Rb2KAu3Bi2 [R-3m, rhombohedral], neutral antisite Rb on the K sublattice, 32-atom simulation cell, with respect to the elemental phases; MACE-MPA-0+D3(BJ) (machine-learned potential); formation energy -0.11 eV
Zn2NbTi [No. 123], neutral H interstitial defect (H_i), 32-atom supercell, elemental reference states; DFT (PBEsol); formation energy -0.45 eV
AlGa2InP4 [No. 38], neutral P on the Ga site (P_Ga) (site 1 of 2), 32-atom supercell, elemental reference states; HSE06 hybrid DFT (remark: doubtful: it includes the strain energy of another functional's geometry); formation energy 3.15 eV
Fr2SiCl6 [No. 225], neutral vacancy on the Fr sublattice (V_Fr), 36-atom supercell, elemental reference states; DFT (PBEsol); formation energy 5.27 eV
In4Pd3Ir [No. 123], neutral vacancy on the In sublattice (V_In) (next to 6 In and 8 Pd), 32-atom supercell, elemental reference states; MS-PBEl (remark: doubtful: it includes the strain energy of another functional's geometry); formation energy 1.54 eV
MgCd2S2Se [Cm], neutral S vacancy (site 4 of 4), 36-atom cell, from the pure elements; r2SCAN+D3(BJ) (remark: doubtful: it includes the strain energy of another functional's geometry); formation energy 3.80 eV
La4SbTe7 [No. 115], neutral vacancy on the Te sublattice (V_Te) (site 3 of 5), 24-atom supercell, elemental reference states; HSE06 hybrid DFT (remark: doubtful: it includes the strain energy of another functional's geometry); formation energy 0.20 eV
W3NbS7Te [No. 156], neutral native Nb interstitial (Nb_i), 36-atom supercell, elemental reference states; rVV10; formation energy 2.90 eV